Computed values

With DFT (r2SCAN), we obtain for SrZrAu₂Zn₂ (#164) a ρ of 9.035 g/cm^3, a mean nearest-neighbour (NN) spacing of 2.805 Å, a cell parameter a of 4.513 Å, a cell length c of 7.332 Å and an average of the 7 shortest interatomic distances from the Au site of 2.787 Å.

With DFT (r2SCAN), we obtain for stannite Ag₂CdGeSe₄ a ρ of 5.624 g/cm^3, a mean nearest-neighbour (NN) spacing of 2.487 Å, a cell parameter a of 5.892 Å, a cell length c of 12.19 Å and an average of the 4 shortest interatomic distances from the Ge site of 2.387 Å.

Calculations on TaMoAu₂ (#65) with DFT (r2SCAN) yield a ρ of 16.67 g/cm^3, a mean nearest-neighbour (NN) spacing of 2.782 Å, a cell parameter a of 5.564 Å, a lattice constant b of 8.594 Å, a cell length c of 2.795 Å and an average of the 12 shortest interatomic distances from the Au site of 2.874 Å.

Calculations on ScZr₂HgN (#123) with DFT (r2SCAN) yield a ρ of 8.266 g/cm^3, a mean nearest-neighbour (NN) spacing of 2.412 Å, a cell parameter a of 4.475 Å, a cell length c of 4.434 Å and an average of the 12 shortest interatomic distances from the Hg site of 3.155 Å.

Calculations on Al₆MoWCo₄ (#139) with DFT (r2SCAN) yield a ρ of 7.423 g/cm^3, a mean nearest-neighbour (NN) spacing of 2.486 Å, a cell parameter a of 3.980 Å, a cell length c of 19.13 Å and an average distance from the Al site to its first coordination shell of 2.705 Å.

Calculations on Ta₂GeSi₃ (#129) with DFT (r2SCAN) yield a ρ of 9.643 g/cm^3, a mean nearest-neighbour (NN) spacing of 2.695 Å, a cell parameter a of 4.659 Å, a cell length c of 8.233 Å and an average of the 10 shortest interatomic distances from the Ta site of 2.712 Å.

Calculations on CdPbSnSe₂Te (#44) with DFT (r2SCAN) yield a ρ of 7.040 g/cm^3, a mean nearest-neighbour (NN) spacing of 2.911 Å, an average nearest-neighbor distance around Pb (CN = 6) of 3.126 Å and an average nearest-neighbor distance around Cd (CN = 6) of 2.984 Å.

Calculations on zincblende SiGe (-0.5% uniaxial strain along [110]) with DFT (r2SCAN) yield a ρ of 3.939 g/cm^3, a mean nearest-neighbour (NN) spacing of 2.396 Å, a shortest Si–neighbor distance in the first coordination shell of 2.396 Å, a distance from silicon to the furthest atom in its first coordination sphere of 2.400 Å and an average transverse strain of 0.091 %.

Calculations on SrCuPb (P63/mmc) with DFT-PBEsol yield a ρ of 7.564 g/cm^3, a mean nearest-neighbour (NN) spacing of 2.927 Å, a cell parameter a of 4.652 Å, a cell length c of 8.397 Å and an average of the 3 shortest interatomic distances from the Pb site of 2.686 Å.

With DFT (r2SCAN), we obtain for Pb₂ZnSSe₂ (#156) a ρ of 5.957 g/cm^3, a mean nearest-neighbour (NN) spacing of 2.629 Å, a cell parameter a of 4.031 Å, a cell length c of 26.54 Å and an average of the 4 shortest interatomic distances from the Pb site of 2.974 Å.

Calculations on InB₃SbAs₃ (#6) with DFT (r2SCAN) yield a ρ of 5.686 g/cm^3, a mean nearest-neighbour (NN) spacing of 2.167 Å, a cell parameter a of 6.155 Å, a lattice constant b of 3.626 Å, a cell length c of 6.460 Å and a β (conventional cell) of 90.30 deg.

Experiment gives BaS3 (P-421m) a density of 3.94 g/cm³ (single crystal, X-ray density, X-ray diffraction) and a = 6.871, c = 4.168 Å (single crystal, X-ray diffraction). Calculations on BaS3 (P-421m) with DFT-PBEsol yield a ρ of 4.099 g/cm^3, a mean nearest-neighbour (NN) spacing of 2.357 Å, a cell parameter a of 6.793 Å, a cell length c of 4.099 Å and an average distance from the S site to its first coordination shell of 2.082 Å.

With DFT (r2SCAN), we obtain for YLi₄Ag (#216) a ρ of 3.311 g/cm^3, a mean nearest-neighbour (NN) spacing of 2.827 Å, a cell parameter a of 7.666 Å and an average of the 6 shortest interatomic distances from the Li site of 2.710 Å.

Calculations on Mg2TiCd (P4/mmm) with DFT (r2SCAN) (remark: not the ground state) yield a ρ of 4.318 g/cm^3, a mean nearest-neighbour (NN) spacing of 3.047 Å, a cell parameter a of 4.325 Å, a cell length c of 4.295 Å and an average of the 12 shortest interatomic distances from the Cd site of 3.051 Å.

Measurements on AuCd (trigonal, P31m) find a density of 14.02 g/cm³ (298 K, X-ray density, X-ray diffraction). With DFT (r2SCAN), we obtain for AuCd (#123) a ρ of 13.63 g/cm^3, a mean nearest-neighbour (NN) spacing of 2.905 Å, a cell parameter a of 3.409 Å, a cell length c of 3.243 Å and an average of the 12 shortest interatomic distances from the Au site of 3.045 Å.

With DFT-PBEsol, we obtain for Au₂SnGeBr₆ (#148) a ρ of 5.968 g/cm^3, a mean nearest-neighbour (NN) spacing of 2.598 Å, a cell parameter a of 7.179 Å, a cell length c of 19.91 Å and an average of the 6 shortest interatomic distances from the Au site of 3.275 Å.

Calculations on ZnPdCu2 (P4/mmm) with DFT (r2SCAN) yield a ρ of 9.721 g/cm^3, a mean nearest-neighbour (NN) spacing of 2.598 Å, an average nearest-neighbor distance around Pd (CN = 8) of 2.617 Å and an average nearest-neighbor distance around Zn (CN = 8) of 2.617 Å.

Calculations on K2SBr6 (Fm-3m) with hybrid DFT (HSE06) yield a ρ of 3.454 g/cm^3, a mean nearest-neighbour (NN) spacing of 2.744 Å, a cell parameter a of 10.43 Å and an average distance from the Br site to its first coordination shell of 2.474 Å.

Calculations on Ge3S3Se2Te (P3m1) with r2SCAN+rVV10 yield a ρ of 5.018 g/cm^3, a mean nearest-neighbour (NN) spacing of 2.521 Å, a cell parameter a of 3.501 Å, a cell length c of 18.70 Å and an average of the 6 shortest interatomic distances from the Ge site of 2.553 Å.

With DFT (r2SCAN), we obtain for SrAlGaGe2O8 (P3) a ρ of 3.925 g/cm^3, a mean nearest-neighbour (NN) spacing of 1.800 Å, a cell parameter a of 5.346 Å, a cell length c of 7.822 Å, an average nearest-neighbor distance around Al (CN = 4) of 1.757 Å and an average nearest-neighbor distance around Ga (CN = 4) of 1.826 Å.

With DFT (r2SCAN), we obtain for TaNbMo₈ (#2) a ρ of 10.78 g/cm^3, a mean nearest-neighbour (NN) spacing of 2.736 Å, a cell parameter a of 5.267 Å, a lattice constant b of 5.270 Å, a cell length c of 6.362 Å and an average nearest-neighbor distance around Ta (CN = 8) of 2.772 Å.

With DFT (r2SCAN), we obtain for Mg₄SiGe₃N₈ (#1) a ρ of 4.130 g/cm^3, a mean nearest-neighbour (NN) spacing of 1.874 Å, a cell parameter a of 5.122 Å, a lattice constant b of 5.440 Å, a cell length c of 6.570 Å and an average nearest-neighbor distance around Si (CN = 4) of 1.757 Å.

With DFT (r2SCAN), we obtain for YScCu2Si2 (Imm2) a ρ of 5.061 g/cm^3, a mean nearest-neighbour (NN) spacing of 2.531 Å, a cell parameter a of 4.072 Å, a lattice constant b of 14.51 Å, a cell length c of 7.044 Å and an average nearest-neighbor distance around Y (CN = 12) of 2.980 Å.

With DFT (r2SCAN), we obtain for KSrI₃ (#63) (at 8 GPa) a ρ of 5.220 g/cm^3, a mean nearest-neighbour (NN) spacing of 3.200 Å, a shortest Sr–neighbor distance in the first coordination shell of 3.091 Å, a distance from strontium to the furthest atom in its first coordination sphere of 3.327 Å and a volumetric change of -27.03 %.

Calculations on GdNi₄Sn (#65) with DFT-PBEsol yield a ρ of 9.515 g/cm^3, a mean nearest-neighbour (NN) spacing of 2.514 Å, a cell parameter a of 4.999 Å, a lattice constant b of 8.776 Å, a cell length c of 4.063 Å and an average of the 18 shortest interatomic distances from the Gd site of 3.126 Å.

Calculations on Ti6MoWCo4 (I4/mmm) with DFT (r2SCAN) yield a ρ of 7.991 g/cm^3, a mean nearest-neighbour (NN) spacing of 2.606 Å, a cell parameter a of 4.304 Å, a cell length c of 18.01 Å, an average nearest-neighbor distance around W (CN = 8) of 2.665 Å and an average nearest-neighbor distance around Mo (CN = 8) of 2.665 Å.

With DFT (r2SCAN), we obtain for Mg₂In₃AlO₈ (#166) a ρ of 5.434 g/cm^3, a mean nearest-neighbour (NN) spacing of 2.007 Å, a cell parameter a of 6.216 Å, a cell length c of 15.01 Å and an average of the 4 shortest interatomic distances from the Mg site of 2.026 Å.

Calculations on FrAlTe₂ (#194) with DFT (r2SCAN) yield a ρ of 6.054 g/cm^3, a mean nearest-neighbour (NN) spacing of 3.111 Å, a cell parameter a of 4.217 Å, a cell length c of 18.00 Å and an average of the 6 shortest interatomic distances from the Al site of 2.862 Å.

With DFT (r2SCAN), we obtain for YAlIn₂N₄ (#111) a ρ of 5.665 g/cm^3, a mean nearest-neighbour (NN) spacing of 2.028 Å, a cell parameter a of 4.951 Å, a cell length c of 4.803 Å and an average of the 4 shortest interatomic distances from the Al site of 1.928 Å.

Calculations on BaBiPO₆ (#149) with DFT (r2SCAN) yield a ρ of 5.970 g/cm^3, a mean nearest-neighbour (NN) spacing of 1.881 Å, a cell parameter a of 5.150 Å, a cell length c of 5.731 Å and an average of the 6 shortest interatomic distances from the P site of 1.733 Å.

Calculations on Al₂BiPTe₄ (#10) with DFT (r2SCAN) yield a ρ of 6.222 g/cm^3, a mean nearest-neighbour (NN) spacing of 2.866 Å, a cell parameter a of 7.251 Å, a lattice constant b of 4.132 Å, a cell length c of 7.715 Å and a β (conventional cell) of 111.8 deg.

With DFT (r2SCAN), we obtain for CsGaPH (P3m1) a ρ of 4.232 g/cm^3, a mean nearest-neighbour (NN) spacing of 2.113 Å, a cell parameter a of 3.999 Å, a cell length c of 6.648 Å and an average of the 3 shortest interatomic distances from the Cs site of 2.793 Å.